DFT results

Within r2SCAN meta-GGA, GaPt<sub>3</sub>Mg<sub>2</sub> in R-3m, #166 is found to have a main component V<sub>zz</sub> of the EFG tensor at Pt of -30.5 ×10²¹ V/m² and an electric field gradient asymmetry η at the platinum nucleus of 0.89. Au2GeTe in R-3m was studied in r2SCAN meta-GGA, where its ħω of the lowest plasmon equals 7.21 eV. Within r2SCAN meta-GGA, Sr2Au2Sn3 in Cmcm is found to have a main component V<sub>zz</sub> of the EFG tensor at Au of -11.2 ×10²¹ V/m², an electric field gradient asymmetry η at the gold nucleus of 0.65, a magnitude of e²qQ/h at the Au site of 148 MHz and a highest Au NQR frequency of 78.9 MHz. Within HSE06 with spin–orbit coupling, hole-type charge carriers in BiLuO<sub>4</sub> in P2/c, #13 is found to have a Seebeck coefficient S at T = 300 K and doping concentration 1e+18 cm⁻³ of 678 uV/K, a Seebeck coefficient S at T = 300 K and doping concentration 1e+19 cm⁻³ of 480 uV/K, a Seebeck coefficient S at T = 300 K and doping concentration 1e+20 cm⁻³ of 287 uV/K and a Seebeck coefficient S at T = 300 K and doping concentration 1e+21 cm⁻³ of 124 uV/K. Silver in an interstitial position (Ag<sub>i</sub>) in a-Ta<sub>0.2857</sub>O<sub>0.7143</sub> was studied in HSE06 hybrid DFT (remark: this method missed its lab check; a learned potential made the glass), where its 1σ site-to-site variation in the vertical trap level above E<sub>V</sub>, charge state change +2 to +1 equals 0.11 eV. a film of FeB(001) on AlP(110) was studied in r²SCAN+rVV10 with HSE06 band edges (remark: this method failed a lab check: a barrier's change between two metals on one substrate), where its n-type Schottky barrier height equals 0.99 eV and its p-type Schottky barrier height equals 1.27 eV. The 193Ir Mössbauer parameters of Al<sub>6</sub>Ga<sub>2</sub>Ir in P-62m, #189 was studied in r2SCAN meta-GGA, where its ΔE<sub>Q</sub>(Ir) equals 3.73 mm/s, its main component V<sub>zz</sub> of the EFG tensor at Ir equals 24.2 ×10²¹ V/m² and its electric field gradient asymmetry η at the iridium nucleus equals 0.00. CuYPbS<sub>3</sub> in Pnma, #62 was studied in r2SCAN meta-GGA, where its root-mean-square displacement of lead atoms along a at 298 K equals 0.198 Å, its r.m.s. amplitude of vibration of lead parallel to the b axis at 298 K equals 0.173 Å, its rms displacement of Pb along c at 298 K equals 0.132 Å, its root-mean-square displacement of yttrium atoms along a at 298 K equals 0.084 Å, its r.m.s. amplitude of vibration of yttrium parallel to the b axis at 298 K equals 0.078 Å and its rms displacement of Y along c at 298 K equals 0.101 Å. Hole-type charge carriers in InBa<sub>4</sub>SbO<sub>8</sub> in Cmmm, #65 was studied in HSE06 with spin–orbit coupling, where its Seebeck coefficient S at T = 900 K and doping concentration 1e+18 cm⁻³ equals 808 uV/K, its Seebeck coefficient S at T = 900 K and doping concentration 1e+19 cm⁻³ equals 610 uV/K, its Seebeck coefficient S at T = 900 K and doping concentration 1e+20 cm⁻³ equals 413 uV/K and its Seebeck coefficient S at T = 900 K and doping concentration 1e+21 cm⁻³ equals 224 uV/K. Hole-type charge carriers in potassium perchlorate in Pnma, #62 was studied in HSE06 with spin–orbit coupling (remark: The holes are so heavy that they may hop rather than move in bands, which the calculation assumes), where its peak thermoelectric power factor per relaxation time at 300 K equals 10 ×10¹⁰ W/(m K² s), its peak thermoelectric power factor per relaxation time at 600 K equals 10 ×10¹⁰ W/(m K² s) and its peak thermoelectric power factor per relaxation time at 900 K equals 9.5 ×10¹⁰ W/(m K² s). Within r²SCAN with spin–orbit coupling, Co<sub>2</sub>Ti<sub>3</sub> in P4/mmm, #123 is found to have a MCA constant of -0.021 MJ/m³ and an E<sub>MAE</sub> of -0.0047 meV per magnetic atom. Within r²SCAN with spin–orbit coupling, Rh<sub>8</sub>Fe in I4/mmm, #139 is found to have an orbital contribution to the Fe magnetic moment with spins oriented along the c axis of 0.062 μB and a m<sub>L</sub>(Fe) with spins along the a direction of 0.061 μB. Sulfur at the oxygen position (SO) in B-niobium(V) oxide (8f (0.11, 0.45, 0.97), growth conditions giving the lowest defect formation energy) was studied in r²SCAN with HSE06 band edges (remark: further charges may be stable), where its E<sub>form</sub> at the VBM (q = +4) equals -8.50 eV, its E<sub>form</sub> at the VBM (q = +3) equals -5.20 eV, its E<sub>form</sub> at the VBM (q = +2) equals -3.23 eV, its E<sub>form</sub> at the VBM (q = +1) equals -0.36 eV and its E<sub>form</sub> at the VBM (q = 0) equals 1.77 eV. TcCdF<sub>6</sub> in R-3, #148 was studied in r²SCAN with spin–orbit coupling, where its orbital contribution to the Tc magnetic moment with spins oriented along the c axis equals -0.054 μB, its orbital contribution to the F magnetic moment with spins oriented along the c axis equals 0.003 μB, its m<sub>L</sub>(Tc) with spins along the a direction equals -0.056 μB and its m<sub>L</sub>(F) with spins along the a direction equals 0.003 μB. Within r2SCAN meta-GGA, Al<sub>4</sub>Ga<sub>2</sub>PtY in P4/mmm, #123 is found to have a main component V<sub>zz</sub> of the EFG tensor at Pt of 8.69 ×10²¹ V/m² and an electric field gradient asymmetry η at the platinum nucleus of 0.00. Within r2SCAN meta-GGA, MnHgCu<sub>2</sub>Se<sub>4</sub> in I-42m, #121 is found to have a main component V<sub>zz</sub> of the EFG tensor at Hg of 0.25 ×10²¹ V/m² and an electric field gradient asymmetry η at the mercury nucleus of 0.00. Within r2SCAN meta-GGA, SrCu2As2 in I4/mmm is found to have a light transmittance τ<sub>v</sub> of a 10 nm layer of 38 %. IrRh<sub>5</sub>Cr<sub>6</sub> in Immm, #71 was studied in r2SCAN meta-GGA, where its energy above the hull (EAH) equals 10 meV/atom. Within r2SCAN meta-GGA, Sr<sub>2</sub>Ba<sub>5</sub> in C2/m, #12 is found to have a crystal binding energy relative to isolated atoms of 2.00 eV per atom, a DOS at the Fermi level of 0.92 per eV per atom, a band value of the electronic specific heat coefficient of 15.12 mJ/(mol K²) and a density of 3.25 g/cm^3. Within r²SCAN with spin–orbit coupling, FeGaF₆ in R3̄, No. 148 is found to have a Fe orbital moment for magnetization along [0.03 1 0] of 0.011 μB and a Fe orbital moment for magnetization along [1 0.47 0.35] of 0.011 μB. SmNdGeBr<sub>2</sub> in P3m1, #156 was studied in r²SCAN+rVV10 shifted to the HSE06 gap (remark: 4f levels left out), where its α<sub>dir</sub>(589 nm) equals 33 per μm and its ideal solar conversion efficiency of a 0.5 micron thick PV cell without phonon-assisted absorption equals 8.6 %. The 197Au Mössbauer parameters of AuV<sub>3</sub>C in Pm-3m, #221 was studied in r2SCAN meta-GGA, where its ΔE<sub>Q</sub>(Au) equals 0.12 mm/s, its main component V<sub>zz</sub> of the EFG tensor at Au equals 1.16 ×10²¹ V/m² and its electric field gradient asymmetry η at the gold nucleus equals 0.00. IrLiK<sub>3</sub>O<sub>4</sub> in C2/c, #15 was studied in r2SCAN meta-GGA, where its magnitude of e²qQ/h at the Ir site equals 1036 MHz and its highest Ir NQR frequency equals 519 MHz. Within r²SCAN+rVV10 with HSE06 band edges, the ilmenite-type CaSnO<sub>3</sub>(0001)/GeSb<sub>2</sub>Te<sub>4</sub>(0001) heterointerface (remark: this method missed its lab check) is found to have a conduction band step from GeSb<sub>2</sub>Te<sub>4</sub> to CaSnO<sub>3</sub> of 2.70 eV. HfFeGe in I4/mmm was studied in r²SCAN with spin–orbit coupling, where its MCA constant equals -0.98 MJ/m³ and its E<sub>MAE</sub> equals -0.29 meV per magnetic atom. Within r2SCAN meta-GGA, the 193Ir Mössbauer spectrum of Mg4Ir2Au in I4/mmm is found to have a ΔE<sub>Q</sub>(Ir) of -4.55 mm/s, a main component V<sub>zz</sub> of the EFG tensor at Ir of -29.5 ×10²¹ V/m² and an electric field gradient asymmetry η at the iridium nucleus of 0.12. Within r²SCAN with spin–orbit coupling, MnTe<sub>6</sub>O<sub>13</sub> in R-3, #148 is found to have an orbital contribution to the Mn magnetic moment with spins oriented along the c axis of 0.001 μB and a m<sub>L</sub>(Mn) with spins along the a direction of 0.003 μB. Within r2SCAN meta-GGA, AuAg<sub>5</sub>F<sub>8</sub> in I-4, #82 is found to have an rms displacement of Ag along c at 298 K of 0.169 Å, an Ag RMS displacement ⊥ c at 298 K of 0.176 Å, an rms displacement of Au along c at 298 K of 0.116 Å, an Au RMS displacement ⊥ c at 298 K of 0.131 Å, an rms displacement of F along c at 298 K of 0.181 Å and a F RMS displacement ⊥ c at 298 K of 0.161 Å. Cmcm ZrSi2(010) on F-43m SiGe(110) was studied in r²SCAN+rVV10 (remark: this method failed a lab check: work of separation), where its W<sub>sep</sub> equals 2.32 J/m². Co<sub>2</sub>La<sub>2</sub>SiC in Immm, #71 was studied in r2SCAN meta-GGA, where its Curie–Weiss temperature equals 15 K. Within r2SCAN meta-GGA, Au<sub>3</sub>Co<sub>2</sub>Zr<sub>3</sub> in P-62m, #189 is found to have a main component V<sub>zz</sub> of the EFG tensor at Au of 32.6 ×10²¹ V/m², an electric field gradient asymmetry η at the gold nucleus of 0.23, a magnitude of e²qQ/h at the Au site of 431 MHz and a highest Au NQR frequency of 217 MHz. InLaS<sub>3</sub> in Pnma, #62 was studied in r2SCAN meta-GGA, where its effective mass of the hole polaron equals 2.1 m_0.